Task: estimate the PET-MAD-S 1.6 (machine-learned potential) result for a free-standing 2D crystal of lead telluride.
Answer: average in-plane Young's modulus of the sheet 34.86 N/m

Task: estimate the PET-OMat-S (machine-learned potential) result for a free-standing 2D crystal of indium monosulfide.
Answer: average in-plane Young's modulus of the sheet 50.01 N/m

Task: estimate the LDA result for a free-standing 2D crystal of germanium selenide.
Answer: average in-plane Young's modulus of the sheet 48.24 N/m

Task: estimate the vdW-DF-cx result for a sheet of P.
Answer: average in-plane Young's modulus of the sheet 55.60 N/m